compound	space group	system	theory	remark	result
Na2ScHf2As3S2	I4/mmm	-	r²SCAN	-	rigidity modulus 43 GPa; E-modulus 108 GPa
NaLuO2	R-3m	-	r²SCAN	-	rigidity modulus 66 GPa; E-modulus 163 GPa
Hf3PdSb7	P2_1/m	-	r²SCAN	-	magnetization M 0.00 μB/atom
YScO3	Ibca	-	r²SCAN	-	E_f -3.83 eV atom⁻¹
ThCN	C2/m	-	r²SCAN	-	calculated direct band gap 2.43 eV
Ca3PbO4	I4/mmm	-	the study of doping limits (r2SCAN, against HSE06's band edges)	-	E_F − E_V at the p-type doping limit -1.25 eV; n-type doping limit below the CBM 2.36 eV
Fe3Co	P4/mmm	-	r²SCAN	-	E_f -0.13 eV atom⁻¹
LaNi2Al3	Cmcm	-	r²SCAN	-	bulk modulus B 106 GPa
ScAlF6	Fm-3m	-	PBE0	-	calculated band gap E_g 10.00 eV
ZnCN2	I-4m2	-	HSE06	-	magnetization M 0.00 μB/atom
TlVCl3(10-10) surface	P6_3/mmc	-	r2SCAN+rVV10	-	ionisation energy 4.64 eV
Ag2Hg2SiSeS4	P21	no spin	r²SCAN	-	crystallographic density D_x 5.98 g/cm³; cohesive energy 2.92 eV atom⁻¹
ZrNb2N4	P6_3/mmc	-	r²SCAN	-	E_f -1.22 eV atom⁻¹
Ti6Ga2C3Bi2	P-3m1	-	r2SCAN+rVV10	-	crystallographic density D_x 7.10 g/cm³; energy relative to competing phases 24 meV atom⁻¹; cohesive energy 5.64 eV atom⁻¹; density of states at the Fermi level 0.40 per eV per atom
ScAsO4	P2_1/c	-	G0W0@r2SCAN	-	one-shot GW band gap 4.44 eV
InGa3Ge2S2	Pc	(010) surface	r²SCAN	-	ionisation energy 5.19 eV
Nb3Zn	P4/nmm	(001) surface	r²SCAN	-	surface energy per unit area 1.14 J/m²
Rh3InAl2(001) surface	P4/mmm	sites: 2	the study of adsorption in the RPA (on RPBE's orbitals and structures)	-	RPA energy of atop CO relative to its most stable non-atop site -0.41 eV
K8Na7RuC16	Pm	-	r2SCAN0	-	volume per atom 18.5 Å^3/atom
jimboite (Mn3(BO3)2)	-	-	HSE06 (on a learned potential's structures, which DFT didn't relax again where its forces were small, with any size correction from that potential's own relaxations, and in HSE06's lattice)	-	copper interstitial migration energy along the most favorable pathway (HSE06) 0.84 eV
Ni5PtO8	P4_332	-	r²SCAN	-	volume per atom 10.1 Å^3/atom
Ta4Mo3S14(0001) surface	R3	-	r²SCAN	-	surface energy per unit area 0.05 J/m²
VMoC	P2_1/c	-	r²SCAN	-	E_f -0.37 eV atom⁻¹
ScZrPd	P4/nmm	-	r²SCAN	-	volume per atom 20.0 Å^3/atom
IrCuGa3	P3m1	-	r²SCAN	-	crystallographic density D_x 9.94 g/cm³; energy relative to competing phases 4 meV atom⁻¹; cohesive energy 4.25 eV atom⁻¹; density of states at the Fermi level 0.20 per eV per atom
Mn2Ni3Ga	P6_3/mmc	-	r²SCAN	-	calculated band gap E_g 0.00 eV
Hg2Ta2O7 pyrochlore(210) surface	-	-	r²SCAN	may be polar	surface energy per unit area 1.25 J/m²
Sr2Pt2Al	C2/c	-	r²SCAN	-	rigidity modulus 33 GPa; E-modulus 87 GPa
Li3IrH6	Im-3m	-	r²SCAN	-	calculated band gap E_g 3.87 eV
Si31C33	P-43m	ion: Cu, by: interstitial, directions: 1	HSE06 (on a learned potential's structures, which DFT didn't relax again where its forces were small, with any size correction from that potential's own relaxations, and in HSE06's lattice)	here with no correction for the supercell's size	copper interstitial migration energy along the most favorable pathway (HSE06) 2.04 eV
KBa3Sr4Ir4Ta4O24	P-43m	-	r²SCAN	-	rigidity modulus 92 GPa; E-modulus 238 GPa
MgScInSe4	Imma	-	r²SCAN	-	clamped-ion permittivity ε_∞ computed with the r2SCAN functional 6.95